* gas-phase reaction MgCpPh → MgCp + Ph: a collision-limit estimate on PBE0-D3(BJ) (remark: not checked against measurements) log10 of an upper bound on the high-pressure rate constant in s⁻¹ (200 °C) -14.7, log10 of an upper bound on the high-pressure rate constant in s⁻¹ (300 °C) -9.0, log10 of an upper bound on the high-pressure rate constant in s⁻¹ (400 °C) -5.0
* the gas-phase reaction ZrF3 → ZrF2 + F: a collision-limit estimate on CCSD(T)//PBE0-D3(BJ) (remark: not checked against measurements; a ground state's spin is unsure) log10 of an upper bound on the high-pressure rate constant in s⁻¹ (200 °C) -57.2, log10 of an upper bound on the high-pressure rate constant in s⁻¹ (300 °C) -44.3, log10 of an upper bound on the high-pressure rate constant in s⁻¹ (400 °C) -35.1
* gas-phase reaction Pt(CO)3(NMe3) → Pt(CO)2(NMe3) + CO: a collision-limit estimate on ωB97M(2)//PBE0-D3(BJ) (remark: not checked against measurements) log10 of an upper bound on the high-pressure rate constant in s⁻¹ (200 °C) 11.4, log10 of an upper bound on the high-pressure rate constant in s⁻¹ (300 °C) 12.6
* gas-phase reaction [Cu(OMe)]2 → 2 Cu(OMe): a collision-limit estimate on PBE0-D3(BJ) (remark: not checked against measurements) log10 of an upper bound on the high-pressure rate constant in s⁻¹ (200 °C) -3.8, log10 of an upper bound on the high-pressure rate constant in s⁻¹ (300 °C) 0.0, log10 of an upper bound on the high-pressure rate constant in s⁻¹ (400 °C) 2.6
* gas-phase reaction SiCl3(OMe) → SiCl3 + OMe: a collision-limit estimate on PBE0-D3(BJ) (remark: not checked against measurements) log10 of an upper bound on the high-pressure rate constant in s⁻¹ (200 °C) -31.5, log10 of an upper bound on the high-pressure rate constant in s⁻¹ (300 °C) -22.7, log10 of an upper bound on the high-pressure rate constant in s⁻¹ (400 °C) -16.5
* gas-phase reaction HfCl3(NEt2) → HfCl2(NEt2) + Cl: a collision-limit estimate on ωB97M(2)//PBE0-D3(BJ) (remark: not checked against measurements) log10 of an upper bound on the high-pressure rate constant in s⁻¹ (200 °C) -39.5, log10 of an upper bound on the high-pressure rate constant in s⁻¹ (300 °C) -29.6, log10 of an upper bound on the high-pressure rate constant in s⁻¹ (400 °C) -22.6
* gas-phase reaction IrCp(CO)(NCMe) → IrCp(CO) + MeCN, NCMe: acetonitrile: a collision-limit estimate on ωB97M(2)//PBE0-D3(BJ) (remark: not checked against measurements; a ground state's spin is unsure) log10 of an upper bound on the high-pressure rate constant in s⁻¹ (200 °C) -0.9, log10 of an upper bound on the high-pressure rate constant in s⁻¹ (300 °C) 2.4, log10 of an upper bound on the high-pressure rate constant in s⁻¹ (400 °C) 4.7
* gas-phase reaction ZnMe(NCO) → ZnMe + NCO: a collision-limit estimate on ωB97M(2)//PBE0-D3(BJ) (remark: not checked against measurements) log10 of an upper bound on the high-pressure rate constant in s⁻¹ (200 °C) -32.5, log10 of an upper bound on the high-pressure rate constant in s⁻¹ (300 °C) -23.7, log10 of an upper bound on the high-pressure rate constant in s⁻¹ (400 °C) -17.5
* gas-phase reaction AlMe2(CH2Ph) → AlMe2 + CH2Ph: a collision-limit estimate on r2SCAN-D4//PBE0-D3(BJ) (remark: not checked against measurements) log10 of an upper bound on the high-pressure rate constant in s⁻¹ (200 °C) -10.7, log10 of an upper bound on the high-pressure rate constant in s⁻¹ (300 °C) -5.5, log10 of an upper bound on the high-pressure rate constant in s⁻¹ (400 °C) -1.8
* gas-phase reaction Y(iPr)Cl2 → YCl2 + iPr: a collision-limit estimate on PBE0-D3(BJ) (remark: not checked against measurements) log10 of an upper bound on the high-pressure rate constant in s⁻¹ (200 °C) -7.5, log10 of an upper bound on the high-pressure rate constant in s⁻¹ (300 °C) -2.8, log10 of an upper bound on the high-pressure rate constant in s⁻¹ (400 °C) 0.5
* gas-phase reaction Lu(NEt2)3 → Lu(NEt2)2 + NEt2: a collision-limit estimate on ωB97M(2)//PBE0-D3(BJ) (remark: not checked against measurements) log10 of an upper bound on the high-pressure rate constant in s⁻¹ (200 °C) -18.4, log10 of an upper bound on the high-pressure rate constant in s⁻¹ (300 °C) -11.6, log10 of an upper bound on the high-pressure rate constant in s⁻¹ (400 °C) -6.8
* gas-phase reaction GaCl2I → GaCl2 + I: a collision-limit estimate on r2SCAN-D4//PBE0-D3(BJ) (remark: not checked against measurements) log10 of an upper bound on the high-pressure rate constant in s⁻¹ (200 °C) -13.6, log10 of an upper bound on the high-pressure rate constant in s⁻¹ (300 °C) -8.3, log10 of an upper bound on the high-pressure rate constant in s⁻¹ (400 °C) -4.6
* gas-phase reaction ScFCl2 → ScCl2 + F: a collision-limit estimate on ωB97M-V//PBE0-D3(BJ) (remark: not checked against measurements) log10 of an upper bound on the high-pressure rate constant in s⁻¹ (200 °C) -54.1, log10 of an upper bound on the high-pressure rate constant in s⁻¹ (300 °C) -41.7, log10 of an upper bound on the high-pressure rate constant in s⁻¹ (400 °C) -33.1
* gas-phase reaction SiCl3(hmds) → SiCl3 + hmds, hmds: bis(trimethylsilyl)amido: a collision-limit estimate on CCSD(T)//PBE0-D3(BJ) (remark: not checked against measurements) log10 of an upper bound on the high-pressure rate constant in s⁻¹ (200 °C) -31.1, log10 of an upper bound on the high-pressure rate constant in s⁻¹ (300 °C) -22.0, log10 of an upper bound on the high-pressure rate constant in s⁻¹ (400 °C) -15.5
* gas-phase reaction [Sn(OtBu)2]2 → 2 Sn(OtBu)2: a collision-limit estimate on ωB97M-V//PBE0-D3(BJ) (remark: not checked against measurements) log10 of an upper bound on the high-pressure rate constant in s⁻¹ (200 °C) 1.4, log10 of an upper bound on the high-pressure rate constant in s⁻¹ (300 °C) 4.8, log10 of an upper bound on the high-pressure rate constant in s⁻¹ (400 °C) 7.2
* gas-phase reaction TaCl(NMe2)4 → TaCl(NMe2)3 + NMe2: a collision-limit estimate on PBE0-D3(BJ) (remark: not checked against measurements) log10 of an upper bound on the high-pressure rate constant in s⁻¹ (200 °C) -10.5, log10 of an upper bound on the high-pressure rate constant in s⁻¹ (300 °C) -5.2, log10 of an upper bound on the high-pressure rate constant in s⁻¹ (400 °C) -1.5
* gas-phase reaction Pb(OH)4 → Pb(OH)3 + OH: a collision-limit estimate on PBE0-D3(BJ) (remark: not checked against measurements) log10 of an upper bound on the high-pressure rate constant in s⁻¹ (200 °C) -7.2, log10 of an upper bound on the high-pressure rate constant in s⁻¹ (300 °C) -2.8, log10 of an upper bound on the high-pressure rate constant in s⁻¹ (400 °C) 0.3
* gas-phase reaction Zn(acac)2(NMe3) → Zn(acac)2 + NMe3, acac: acetylacetonato: a collision-limit estimate on r2SCAN-D4//PBE0-D3(BJ) (remark: not checked against measurements) log10 of an upper bound on the high-pressure rate constant in s⁻¹ (200 °C) 12.1
* gas-phase reaction GeH(NMe2)3 → GeH(NMe2)2 + NMe2: a collision-limit estimate on PBE0-D3(BJ) (remark: not checked against measurements) log10 of an upper bound on the high-pressure rate constant in s⁻¹ (200 °C) -11.1, log10 of an upper bound on the high-pressure rate constant in s⁻¹ (300 °C) -5.5, log10 of an upper bound on the high-pressure rate constant in s⁻¹ (400 °C) -1.7
* gas-phase reaction ZnMe2(PMe3) → ZnMe2 + PMe3: a collision-limit estimate on ωB97M(2)//PBE0-D3(BJ) (remark: not checked against measurements; at the collision or kT/h limit) log10 of an upper bound on the high-pressure rate constant in s⁻¹ (200 °C) 13.0
* gas-phase reaction InMe2I → InMe2 + I: a collision-limit estimate on PBE0-D3(BJ) (remark: not checked against measurements) log10 of an upper bound on the high-pressure rate constant in s⁻¹ (200 °C) -17.1, log10 of an upper bound on the high-pressure rate constant in s⁻¹ (300 °C) -11.2, log10 of an upper bound on the high-pressure rate constant in s⁻¹ (400 °C) -7.1
* the gas-phase reaction Ti(NMe2)4 → Ti(NMe2)3 + NMe2: a collision-limit estimate on ωB97M-V//PBE0-D3(BJ) (remark: not checked against measurements; unsure, as CCSD(T) disagrees) log10 of an upper bound on the high-pressure rate constant in s⁻¹ (200 °C) -15.1, log10 of an upper bound on the high-pressure rate constant in s⁻¹ (300 °C) -9.0, log10 of an upper bound on the high-pressure rate constant in s⁻¹ (400 °C) -4.8
* gas-phase reaction GaF3(CO) → GaF3 + CO: a collision-limit estimate on r2SCAN-D4//PBE0-D3(BJ) (remark: not checked against measurements) log10 of an upper bound on the high-pressure rate constant in s⁻¹ (200 °C) 10.8, log10 of an upper bound on the high-pressure rate constant in s⁻¹ (300 °C) 11.8, log10 of an upper bound on the high-pressure rate constant in s⁻¹ (400 °C) 12.5
* the gas-phase reaction SbH2(NH2) → SbH2 + NH2: a collision-limit estimate on ωB97M(2)//PBE0-D3(BJ) (remark: not checked against measurements) log10 of an upper bound on the high-pressure rate constant in s⁻¹ (200 °C) -11.1, log10 of an upper bound on the high-pressure rate constant in s⁻¹ (300 °C) -6.2, log10 of an upper bound on the high-pressure rate constant in s⁻¹ (400 °C) -2.7